- orthorhombic B$_3$MoV (#63): DFT-PBEsol average volume per atom 9 Å³ per atom
- Co4Pd5PtNi2 (P1), P1 order with 40% unlike pairs: DFT-HSE06 calculated E$_{gap}$ 0.0 eV
- tetragonal TiV$_3$W$_8$ (#115): PET-OMat-S (machine-learned potential) elastic constant C$_{44}$ 88.58 GPa, ν$_{VRH}$ 0.345, isotropic aggregate V$_P$ 4.755 km/s, S-wave velocity of the polycrystalline material 2.314 km/s, Debye temperature from elastic constants 301.3 K
- anti-rutile dititanium nitride, -4.5% strain along [001], no Poisson relaxation: GFN1-xTB (tight binding) strain energy per atom 25.73 meV/atom, σ (uniaxial, tension positive) -16.45 GPa
- tetragonal AlFeSi (#107): PBEsol+SOC net magnetic moment μ 0.3 μB/atom
- triclinic C$_4$H$_{10}$N$_4$Se$_2$ (#2), pressurized to 4 GPa: HSE06+D3 average volume per atom 9 Å³ per atom
- Sr2BiNbO6 (C2/m): MACE-MPA-0 (machine-learned potential) average volume per atom 15 Å³ per atom
- tetragonal As$_2$La$_2$O$_2$PdZn (#115): DFT-HSE06 DOS near E$_F$ (about ±0.2 eV) 0.323 states/eV per atom
- C28H16N2 (C2/c), +2.4% shear strain between [010] and [001]: HSE06+D3(BJ) (remark: doubtful) hole conductivity effective mass (directional harmonic mean) 5.717 m0
- triclinic C$_4$H$_6$N$_2$O$_4$ (#2), pressurized to 2 GPa: HSE06+D3(BJ) conduction-band effective mass 3.96 m0
- orthorhombic AlGePtY (#63): DFT-r2SCAN a-axis length 4.040 Å, length of lattice vector b 18.16 Å, unit-cell parameter c 4.219 Å, crystallographic density D$_x$ 8.234 g cm⁻³, average nearest-neighbor distance ⟨d$_{NN}$⟩ 2.631 Å, minimum first-shell coordination distance d$_{min}$ of Ge 2.436 Å
- rhombohedral Ni$_3$PtSr$_2$ (#166): r2SCAN+rVV10 formation enthalpy -0.2 eV/atom
- trigonal ordered Rb$_{0.5}$K$_{2.5}$P (#156): DFT-PBEsol (remark: doubtful: the gap is so narrow that the bands may be inverted) hole conductivity effective mass (directional harmonic mean) 1.572 m0
- SnCd4Se4Te (R3m), +0.8% biaxial strain in the (0001) plane: DFT-r2SCAN DOS near E$_F$ (about ±0.2 eV) 0.126 states/eV per atom, strain energy per atom 0.802 meV/atom, ⟨σ$_∥$⟩ (tension positive) 0.786 GPa
- orthorhombic CH$_3$Cl$_3$Sn (#62): GLLB-SC conduction-band effective mass 0.87 m0
- Cu4Al2InBS8 (C2), +1% biaxial strain in the (001) plane: DFT-r2SCAN longest Cu bond length in the first coordination shell 2.404 Å, strain perpendicular to the (001) plane -0.790 %